Compound	System	Method	Remark	EB(Zr 3d5/2) (adsorbate-free surface E_vac = 0, calibrated to one experimental line) [eV]
ZrO2(-111) (monoclinic, hydroxylated, bridging OH at 4.5 nm⁻²)	surface Zr atom (bonded to 6 O, and to N of the adsorbate; 1.2 Å below the adsorbate-free surface's top heavy atom) beside the adsorbed product of the step O-Hf(C5H5)(NMe2)2* + H2O → O-Hf(C5H5)(NMe2)(OH)* + HNMe2 (earlier: HfCp(NMe2)3 binds at O-H and loses NMe2 as HNMe2), at a coverage of 0.75/nm²	PBEsol ΔSCF on r²SCAN+rVV10 geometries	its lab check passed, but had no case like this; its calibration, in a metal, may not carry over; the product may have lower forms; less sure for a transition metal in a compound	185.95